Simulation summary

When L10 CoNi (P4/mmm) is calculated with GGA-PBEsol, the electronic density of states near the Fermi level (within about 0.4 eV) is 1.175 states/eV per atom, the electron spin polarization in an energy window around E$_{F}$ is -69.98 %, the largest local spin magnetic moment μ$_{spin}$ is 1.641 Bohr magnetons and the mixing enthalpy (reference states: Ni and Co, both in space group Fm$\bar{3}$m) is -4.065 meV per atom. In the lab, CoNi (Fm-3m) shows an ordered moment of 1.8 μB (for Co, neutron diffraction).
We ran GGA-PBEsol on InPd$_{2}$Y$_{2}$ (P4/mbm) and found that its electronic density of states near the Fermi level (within about 0.4 eV) is 0.590 states/eV per atom.